According to HSE06 on r2SCAN geometries, an O atom (bonded to 1 In, 2 Ga and 1 Zn; 3.54 Å from the defect) at interstitial H (charge -1; as H on metal; nearest metals Ga at 1.6 Å, In at 2.7 Å, Ga at 2.7 Å, Ga at 2.9 Å and Zn at 2.9 Å) in low-density amorphous structure of InGaZnO4 at 5.24 grams per cubic centimetre (remark: such values missed their lab check; a learned potential made the glass; usually not the lowest form at this charge) has a quadrupole coupling C_Q of ¹⁷O of -2.82 MHz. At the one-shot HSE06 on r2SCAN+rVV10 orbitals and geometries level, an unsupported (100) nanosheet comprising 6 cationic layers of orthorhombic Pca21-HfO2 (polar axis c, with 1 × (O replaced by NH) on each face per 25 Å² cell) (remark: this method missed its lab check; sensitive to the arrangement of H; the k-mesh can miss a band edge) shows an ionisation energy (from the bulk band edge, mean of both faces) of 7.68 eV. According to r2SCAN+rVV10, initially clean monoclinic ZrO2(-111) with 5.3 HBr per nm² adsorbed (1.33 nm² cell) (remark: a rebuilt layer, which a real surface needn't reach; from a provisional projection) has a mean ICOHP of the intact back bonds to O before the modification (surface Zr bonded to 1 Br of the added atoms) of -4.10 eV and a mean ICOHP of the intact back bonds to O after the modification (surface Zr bonded to 1 Br of the added atoms) of -4.12 eV. According to ωB97X-D3(BJ), gaseous Ga(tBu)2⁺ (singlet, cation of: bis(tert-butyl)gallium) has a Ga-C distance (center to ligand) of 1.950 Å and a C-Ga-C angle of 180 degrees. At the DD-PBE0 on HSE06 geometries level, F in an interstitial position complexed with a substitutional Mg impurity at the Si site in α-quartz silicon dioxide in P3_221 (charge -2, spin 1/2, about C1 symmetry, nucleus: Si with 4 O at 1.64 to 1.69 Å and 1 F at 1.77 Å, 1.67 Å from the atom with the most spin) (remark: the isotropic part lacks core polarization) shows an isotropic ²⁹Si hyperfine coupling a of 38.1 MHz and an axial ²⁹Si hyperfine coupling b (A∥ = a + 2b) of -0.92 MHz. At the r2SCAN ΔSCF on r2SCAN+rVV10 geometries level, a surface Si atom (bonded to 3 Si, and to C of the adsorbate; 0.4 Å below the adsorbate-free surface's top heavy atom) beside intact adsorbed CF3COOH on bare Si(100), with buckled dimers (p(2×2)) (coverage 0.85 per nm²) (remark: at best metastable, as a reacted form is lower) shows a core-level Si 2p3/2 binding energy (from the vacuum level of the adsorbate-free surface, calibrated to one measured line) of 104.39 eV, a core-level Si 2p3/2 binding-energy shift (relative to the substrate's own line) of 0.15 eV, an initial-state part of the Si 2p3/2 shift (relative to the substrate's own line) of 0.03 eV and a final-state (screening) part of the Si 2p3/2 shift (relative to the substrate's own line) of 0.12 eV. According to HSE06 + Boltzmann transport with a constant mean free path, Li8Pb3 in R-3m (r2SCAN structure) (remark: not checked against measurements) has a transverse orbital magnetoresistance Δρ/ρ (averaged over three axes, with field times mean free path at 100 T nm) of 1.5 %, a transverse orbital magnetoresistance Δρ/ρ (averaged over three axes, with field times mean free path at 1000 T nm) of 50 %, a longitudinal orbital magnetoresistance Δρ/ρ (averaged over three axes, with field times mean free path at 100 T nm) of 0.67 % and a longitudinal orbital magnetoresistance Δρ/ρ (averaged over three axes, with field times mean free path at 1000 T nm) of 25 %. At the r2SCAN with semicore states level, a Ga atom (bonded to 4 O at 1.81 to 1.86 Å) (the lower in coupling of 2 such) in amorphous form of Ga2O3 (defect-free, quenched sample 4) (remark: such values missed their lab check; a learned potential made the glass) shows a quadrupole coupling C_Q of ⁷¹Ga of 8.1 MHz.